DFT results

## CaLaPdGe2 [C2/m]
r2SCAN results
elastic constant C44: 45.6 GPa
elastic constant C55: 43.3 GPa
elastic constant C66: 34.9 GPa
elastic constant C15: 9.9 GPa
elastic constant C25: -1.0 GPa
elastic constant C35: 11.1 GPa

## Cs₂HfLi₂Se₄ [C222, No. 21]
r2SCAN+rVV10 shifted to the HSE06 gap results
direct absorption onset at α = 1 μm⁻¹: 3.98 eV
calculated absorption onset relative to the band gap: 0.57 eV
direct absorption onset at α = 10 μm⁻¹: 4.15 eV
α_dir(589 nm): 0.00 per μm
ideal solar cell efficiency for a 0.5 μm thick absorber with direct absorption only: 0.2 %

## C24H36F3NO2 [P1]
r2SCAN+rVV10 shifted to the HSE06 gap results
index of refraction at 53° to the a-axis for a wavelength of 589 nm: 1.56
589 nm refractive index for polarization 29° off the c-axis: 1.65
index of refraction at 45° to the a-axis for a wavelength of 589 nm: 1.66

## LuMn₆Sn₆ [P6/mmm, No. 191]
r2SCAN results
DOS at the Fermi level (SOC included): 0.51 per eV per atom

## In₄MgSe₈Sn [R3m, No. 160]
HSE06 results
calculated band gap in the presence of spin-orbit coupling: 0.00 eV

## Cs2CaGeBr6 [Fm-3m]
r2SCAN+rVV10 shifted to the HSE06 gap results
refractive index in the long-wavelength limit: 1.93
high-frequency dielectric constant: 3.71
real part of the complex refractive index at 589 nm: 1.99
Abbe number: 18
direct absorption onset at α = 1 μm⁻¹: 4.06 eV
calculated absorption onset relative to the band gap: 0.01 eV

## NaAg2InBr6 [R3]
r2SCAN+rVV10 results
convex hull distance ΔE_hull: 26 meV/atom
crystal binding energy relative to isolated atoms: 2.81 eV/atom
density ρ: 5.00 g/cm^3

## AgNiY₂ [P2₁/m, No. 11]
r2SCAN results
E_f: -0.30 eV/atom

## Cs₂Pd₃Te₄ [Fmmm, No. 69]
HSE06 results
calculated bandgap energy: 1.16 eV

## AlHf₆P₂ [P-62m, No. 189]
r2SCAN results
Hf 5d partial density of states at the Fermi level per eV per Hf atom: 0.31
Al 3p partial density of states at the Fermi level per eV per Al atom: 0.048
P 3p partial density of states at the Fermi level per eV per P atom: 0.032

## Ba₂Cl₆Pd [P2₁/c, No. 14]
r2SCAN + SOC results
spin-splitting energy ΔE (VB): 0.00 meV
valence-band spin-splitting constant: 0.00 eV Å
conduction-band spin splitting: 0.00 meV
spin-splitting coefficient αCB: 0.00 eV Å

## EuMn2As2 [P-3m1]
r2SCAN results
shear modulus μ: 40.9 GPa
elastic modulus: 98.8 GPa
Poisson's ratio: 0.21
density ρ: 6.16 g/cm^3
modulus of hydrostatic compression: 56.5 GPa
universal anisotropy index (5G_V/GR + KV/KR − 6): 0.26

## AgGaAl2 [R-3m]
r2SCAN results
average volume of silver atoms by Bader partitioning: 20.8 Å^3
average volume of gallium atoms by Bader partitioning: 20.4 Å^3
average volume of aluminum atoms by Bader partitioning: 12.6 Å^3

## Rh₂SbSc [I4/mmm, No. 139]
r2SCAN results
Sc 3d orbital occupancy per atom: 1.9
occupied Sc 3d band center relative to the Fermi level: -2.94 eV
Rh 4d orbital occupancy per atom: 8.5
occupied Rh 4d band center relative to the Fermi level: -2.94 eV
Sb 5s orbital occupancy per atom: 1.5
occupied Sb 5s band center relative to the Fermi level: -11.09 eV

## Bi₂MgO₆Ti [P1, No. 1]
r2SCAN results
convex hull distance ΔE_hull: 25 meV/atom
crystal binding energy relative to isolated atoms: 5.04 eV/atom
density ρ: 7.12 g/cm^3
E_form (SOC): -2.151 eV/atom

## AgMnTe₂ [R-3m, No. 166]
r2SCAN results
abs(m_spin) on Mn (SOC): 4.22 Bohr magnetons
net μ_spin (SOC): 4.06 μB per formula unit

## GeSb₄Se₇ [P-3m1, No. 164]
r2SCAN+rVV10 results
electron band mass: 0.19 m0

## Al₇CuLa₂ [P-4m2, No. 115]
r2SCAN results
N(EF): 0.28 per eV per atom

## C₁₂H₈CdN₁₀S₂ [Aea2, No. 41]
r2SCAN+rVV10 results
calculated minimum direct band gap: 2.51 eV

## Cs2ZnMnF6 [Fm-3m]
r2SCAN+U results
TN: 1.4 K
TMF: 3.7 K
Curie–Weiss temperature: -11 K
spin-wave bandwidth: 0.76 meV
highest magnon speed: 0.49 km/s
slowest spin-wave velocity vsw: 0.07 km/s

## N₁₁Pr₃Si₆ [P4bm, No. 100]
r2SCAN shifted to the HSE06 gap results
ordinary refractive index at 589 nm: 2.28
refractive index along the c axis at 589 nm: 2.22

## S₈ScTi₄ [R-3m, No. 166]
r2SCAN results
average partial charge on scandium by Bader partitioning: 1.82 e
average partial charge on titanium by Bader partitioning: 1.77 e
average partial charge on sulfur by Bader partitioning: -1.11 e

## Ga₃Y₅ [C2/m, No. 12]
r2SCAN results
E_f: -0.60 eV/atom

## AlGe₃La₂Ni₄ [P-4m2, No. 115]
r2SCAN results
bare conduction-electron plasma energy Ep: 3.90 eV
smallest eigenvalue of the unscreened plasma frequency tensor: 2.64 eV
lowest-energy plasmon: 15.01 eV
localised surface plasmon Q factor (−ε1/ε2) for 633 nm light: 0.11
solar-weighted absorptance of an optically thick sample: 43 %
visible light transmittance of a 10 nm film: 34 %